Simulation summary

AgCl(100) [Fm-3m] on a BaO(100) [Fm-3m] substrate by r2SCAN+rVV10 -> work of separation 0.948 J/m², shortest distance across 2.39 Å, interface dipole 3.07 eV
PtAs2(100) [Pa-3] on a NdOBr(001) [P4/nmm] substrate by r2SCAN+rVV10 -> work of separation 0.446 J/m², shortest distance across 2.89 Å, interface dipole 0.225 eV
Pt(110) [Fm-3m] on a CsGeI3(11-20) [R3m] substrate by r2SCAN+rVV10 (remark: this method failed a lab check: work of separation) -> work of separation 1.33 J/m²
ZnF2(110) [P42/mnm] on an InGaSb2(100) [P-4m2] [zincblende (110)] substrate, lattice match 2 by r2SCAN+rVV10 -> work of separation 0.392 J/m², shortest distance across 2.31 Å, interface dipole 0.436 eV
InTe(100) [Fm-3m] on a LaSe(100) [Fm-3m] substrate by r2SCAN+rVV10 -> work of separation 1.51 J/m², shortest distance across 3.36 Å, contact potential 2.01 eV
SrNiF6(11-20) [R-3m] on an YInO3(10-10) [P63cm] substrate by r2SCAN+rVV10 -> work of separation 0.785 J/m², shortest distance across 2.28 Å, interface dipole 1.90 eV
LuIr2(100) [Fd-3m] on a Cu2HgGeS4(001) [I-42m] substrate by r2SCAN+rVV10 (remark: this method failed a lab check: work of separation) -> work of separation 2.49 J/m²
PdSi(111) [Pnma] on a PdGe(111) [Pnma] substrate, lattice match 2 by r2SCAN+rVV10 -> work of separation 3.20 J/m², shortest distance across 2.43 Å, contact potential 0.289 eV
Cr(110)/YTaO4(010) (M′-fergusonite type) interface by r2SCAN+rVV10 (remark: this method failed a lab check: a work of adhesion's change between two substrates) -> work of separation 1.57 J/m², work of adhesion (at most twice the metal's surface energy) 1.57 J/m², contact angle 120 degrees
YB12(100) [Fm-3m] on a HfMo2(100) [Fd-3m] substrate by r2SCAN+rVV10 -> work of separation 6.15 J/m², shortest distance across 2.30 Å, contact potential 1.65 eV
Li2O(111) [Fm-3m] on a CuRhO2(10-11) [R-3m] substrate by r2SCAN+rVV10 -> work of separation 1.00 J/m², shortest distance across 1.87 Å, interface dipole -2.46 eV
SrMg2As2(0001) [P-3m1] on a MoSe2(0001) [P63/mmc] substrate by r2SCAN+rVV10 -> work of separation 0.425 J/m², shortest distance across 2.93 Å, interface dipole -0.318 eV
bilayer HfZrS6 by r2SCAN+rVV10 (remark: this method failed a lab check: work of separation) -> work of separation 0.325 J/m²
MgO(100) [Fm-3m] on a LiNbO2(0001) [P63/mmc] substrate by r2SCAN+rVV10 -> work of separation 0.847 J/m², shortest distance across 1.83 Å, interface dipole 0.570 eV
Fm-3m CaO(100) on R-3m BaGeF6(11-20) by r2SCAN+rVV10 -> work of separation 0.511 J/m², shortest distance across 2.36 Å, interface dipole -0.851 eV
Mo2N(001) [I41/amd] on an AlP(110) [F-43m] substrate by r2SCAN+rVV10 (remark: this method failed a lab check: work of separation) -> work of separation 1.76 J/m²
Pm-3m Ti3AlC(100) on Pnma CoB(001), fit 4 by r2SCAN+rVV10 -> work of separation 4.50 J/m², shortest distance across 1.72 Å, contact potential -0.523 eV
BaSe3(001) [P-421m] on a MgS(100) [Fm-3m] substrate by r2SCAN+rVV10 -> work of separation 0.258 J/m², shortest distance across 2.91 Å, interface dipole -0.298 eV
Au(110) [Fm-3m] on a Si3Ge(112) [P-4m2] [diamond structure (110)] substrate, lattice match 3 by r2SCAN+rVV10 (remark: this method failed a lab check: work of separation) -> work of separation 2.38 J/m²
AlF3(10-14) [R-3c] on a Sc2Te3(001) [Fddd] substrate by r2SCAN+rVV10 -> work of separation 0.831 J/m², shortest distance across 2.13 Å, interface dipole 1.25 eV
Fd-3m ZnAl2O4(110) on Fd-3m MgAl2O4(110) by r2SCAN+rVV10 -> work of separation 4.82 J/m², shortest distance across 1.91 Å, interface dipole 1.07 eV
Fm-3m TaC(100) on Pm-3n Nb3Au(100) by r2SCAN+rVV10 -> work of separation 3.28 J/m², shortest distance across 2.30 Å, contact potential -0.754 eV
NbRu(111) [P4/mmm] on a CoAl(110) [Pm-3m] substrate by r2SCAN+rVV10 -> work of separation 4.61 J/m², shortest distance across 2.34 Å, contact potential -0.566 eV
SrS2(001) [I4/mcm] on a GeO2(100) [P42/mnm] substrate, lattice match 2 by r2SCAN+rVV10 -> work of separation 0.916 J/m², shortest distance across 2.41 Å, interface dipole -1.89 eV
Ti3Al(0001) [P63/mmc] on a BaZrN2(001) [P4/nmm] substrate by r2SCAN+rVV10 (remark: this method failed a lab check: work of separation) -> work of separation 1.35 J/m²
LiGa(100) [Fd-3m] on a ScPt(110) [Pm-3m] substrate by r2SCAN+rVV10 -> work of separation 1.85 J/m², shortest distance across 2.49 Å, contact potential 0.0879 eV
MnAs(10-11) [P63/mmc] on a BaPdS2(110) [Cmcm] substrate by r2SCAN+rVV10 (remark: this method failed a lab check: work of separation) -> work of separation 1.26 J/m²
Fm-3m CaO(100) on P213 RuSi(100) by r2SCAN+rVV10 -> work of separation 1.47 J/m², shortest distance across 2.26 Å, interface dipole -1.88 eV
Fm-3m Ir(110) on Pa-3 RuTe2(110) by r2SCAN+rVV10 (remark: this method failed a lab check: work of separation) -> work of separation 2.81 J/m²
Cr5B3(112) [I4/mcm] on a Bi2GeTe4(0001) [R-3m] substrate by r2SCAN+rVV10 (remark: this method failed a lab check: work of separation) -> work of separation 2.49 J/m²
IrO2(110) [P42/mnm] on an Ag2SO4(111) [Fddd] substrate by r2SCAN+rVV10 (remark: this method failed a lab check: work of separation) -> work of separation 1.09 J/m²
Cu(111)/LaAlO3(11−20) (rhombohedral perovskite type) interface by r2SCAN+rVV10 (remark: this method failed a lab check: a work of adhesion's change between two substrates) -> work of separation 1.10 J/m², work of adhesion (at most twice the metal's surface energy) 1.10 J/m², contact angle 114 degrees